RPBE//r2SCAN+rVV10 predicts that the reaction H2S(g) → SH* + H* (dissociative adsorption; SH goes to the In atom and H to the Sb atom) at two bonded surface atoms (bare In and bare Sb) on clean InSb(110) (1.80 nm² cell) (remark: r2SCAN+rVV10 missed its lab check on barriers) has an activation barrier from the adsorbed state of 0.96 eV, a transition-state energy relative to the separated reactants of 0.76 eV and a reverse activation barrier Ea(rev) of 0.57 eV.
PBE0-D3(BJ)//ωB97X-D3(BJ) predicts that the gas-phase ion-pair formation e⁻ + ScH(NMe2)2 → ScH(NMe2)⁻ + NMe2⁺ (rearranged) + e⁻ (remark: not checked against measurements) has a thermochemical threshold at 0 K of 9.00 eV.
HSE06 ΔSCF predicts that an O atom (bonded to 3 Hf at 2.08 to 2.16 Å; 4.3 Å into the amorphous HfO2 from the SiO2/HfO2 interface nearest the channel's upper face) in a stack of HfO₂ with an interfacial layer of SiO₂ on Si₀.₅Ge₀.₅(001) strained to match silicon (remark: atoms' shifts narrowly missed their lab check; one small model of the interface; the alloy is an ordered stand-in; includes this model's interface dipole) has an O 1s core-level shift relative to the mean binding energy inside the amorphous SiO₂ on the channel's top face of -1.68 eV.
r2SCAN+rVV10 gives the reaction O-H* + SiH3Me → O-SiH2Me* + H2 (first ligand exchange) on hydroxylated monoclinic HfO2(-111), with 2.3 terminal OH and 2.3 bridging OH per nm² (1.31 nm² cell) a change in outward dipole moment per cell from the pre-reaction to the post-reaction surface (any gaseous product removed) of 0.05 e Å.
PBEsol on r2SCAN geometries predicts that vacancy-mediated migration of Au in trimolybdenum silicide (Mo₃Si) (space group Pm3̄n, #223) (on Mo's site, paired with a vacancy of Mo, rich limits set by the pure elements or spontaneous vacancies, ignoring other compounds) (remark: the same calculation in r2SCAN missed its lab check; an upper bound; diffusion in real samples may be far faster) has an Ea for diffusion, equilibrium cv, Mo-rich of 3.93 eV and an Ea for diffusion, equilibrium cv, Si-rich of 3.43 eV.
DFT (r2SCAN) gives an O atom (bonded to 1 In and 2 Ga; 3.11 Å from the defect) at interstitial H (charge +1; as a hydroxyl; nearest metals Ga at 2.5 Å, In at 2.9 Å, In at 2.9 Å, Ga at 3.0 Å and Ga at 3.2 Å) in amorphous indium-gallium oxide (1:2 In:Ga) (remark: not checked against measurements; a learned potential made the glass; the structure isn't a minimum in HSE06; without the cell's charged background, about 0.2 eV higher per unit of positive charge; with the core hole its sign may differ) an initial-state O 1s core-level binding energy shift relative to the O average in the defect-free film of -0.09 eV and an initial-state O 1s core-level binding energy shift relative to the same atom in the defect-free structure of 0.13 eV.
rev-vdW-DF2 predicts that a 6-atom Mn cluster on bare wurtzite ZnO(10-10) (lowest form found, unreacted with the surface) (remark: the same calculation in r2SCAN+rVV10 missed its lab check; a larger cell may hold a lower, longer shape; rests on an intact structure that is metastable against reacting with the surface) has a fragmentation energy into adsorbed clusters of 4 and 2 atoms of 0.03 eV and a fragmentation energy into adsorbed clusters of 3 and 3 atoms of 0.76 eV.
r2SCAN+rVV10 predicts that the reaction GeH4(g) → GeH3* + H* (dissociative adsorption; GeH3 goes to the N atom and H to the Al atom) at two bonded surface atoms (bare Al and bare N) on clean AlN (101̄0) (1.23 nm² cell) has a Bader charge on the reacting Al atom in the transition state of 2.48 e, a Bader charge on the reacting N atom in the transition state of -2.35 e, a Bader charge on the reacting Ge atom in the transition state of 1.47 e and a Bader charge on the reacting H atom in the transition state of -0.61 e.